compound, symmetry, case, functional, calculated bandgap energy [eV]
orthorhombic MgGa₂O₄ (magnesium gallium oxide), Pnma, -, MN12-SX, 5.11
tetragonal Y₂O₂Te, I4/mmm, -1% biaxial strain in the (110) plane, GGA-PBEsol, 1.03
RbCd4Bi3, P4/mmm, -, HSE06, 0.00
monoclinic SbSeCl, C2, -, HSE06+D3(BJ), 0.74
monoclinic ScSbS₂, C2/c, -, HSE06, 0.00
triclinic C₈H₅ClN₄, P1̄, at 3 GPa, HSE06+D3(BJ), 3.45
tetragonal Ca₄Hf₃RuO₁₂ (calcium hafnium ruthenium oxide), P4/mmm, -, GGA-PBEsol, 0.00
trigonal V₁₀Si₆C, P3̄1m, -, SG4, 0.00
C16H4F6P2Se2, P-1, at 3 GPa, LDA, 1.07
trigonal Sr-Cd-Bi compound SrCd₂Bi₂, P3̄m1, -, HSE06, 0.00
orthorhombic MoAsP, Pca2₁, "+2% biaxial strain in the (001) plane, other dimensions held", HSE06, 0.00
WMoTe4, Cmm2, -, HSE06, 1.39